{"compound": "aminated m-HfO2(001) slab carrying bridge-bonded NH2 (3.8 nm⁻²) and bridge-bonded OH (3.8 nm⁻²)", "system": "reaction Mo(CO)6 → MoC6O6* (in which its C bonds to the surface's O), 1.06 nm² cell, gas at 10 Pa", "method": "transition-state theory on rev-vdW-DF2//r2SCAN+rVV10", "remark": "this method missed its lab check on sticking probabilities; the product can fall back, so it assumes a further step that takes 1 s; the slab has a lower form; with estimated vibrations", "log₁₀ of the net reaction rate per surface site (s⁻¹) at 150 °C, side reactions ignored": -14.8, "log₁₀ of the net reaction rate per surface site (s⁻¹) at 250 °C, side reactions ignored": -14.7, "log₁₀ of the net reaction rate per surface site (s⁻¹) at 350 °C, side reactions ignored": -14.7, "log₁₀ of the net reaction rate per surface site (s⁻¹) at 450 °C, side reactions ignored": -14.7}
{"compound": "O-covered TiN(111) (1 ML O in the sites the next N layer would occupy), 1/3 of the O carrying H", "system": "reaction O-H* + Mo(C6H6)2 → O-Mo(C6H6)(C6H6·H)*, 0.93 nm² cell", "method": "RPBE//r2SCAN+rVV10", "remark": "not checked against measurements; a structure isn't fully relaxed", "reaction energy with the products still adsorbed and the surface annealed, referenced to the separated reactants [eV]": 2.04}
{"compound": "SiO2 (amorphous, dried, strained exposed Si, 1.4 free OH/nm²)", "system": "reaction RuCp2 → Ru(C5H5)* + C5H5* (opening one of the surface's Si-O bonds; RuCp2 = bis(cyclopentadienyl)ruthenium), 1.45 nm² cell, gas at 10 Pa", "method": "transition-state theory on HSE06-D3(BJ)//r2SCAN+rVV10", "remark": "r2SCAN+rVV10 missed its lab check on sticking probabilities; an unconfirmed saddle; one patch of a glass that a learned potential made; the slab has a lower form; with estimated vibrations", "Arrhenius activation energy at 250 °C, relative to the adsorbed state [eV]": 1.17, "log k (base 10, k in s⁻¹) for the surface reaction from the adsorbed state at 250 °C": 0.9, "base-10 logarithm of the reverse rate coefficient in s⁻¹ at 250 °C": 7.6, "log10(r_fwd / s⁻¹) per site at 250 °C, reverse reaction neglected": -3.8}